Calculated properties

According to LDA, Zr2SnPtSe4Te4 (Cm) (remark: doubtful: it includes the strain energy of another functional's geometry) has an energy relative to the composition-weighted average of ZrPtSe2Te2 and ZrSnSe2Te2 in their Pm forms of 17.18 meV atom⁻¹.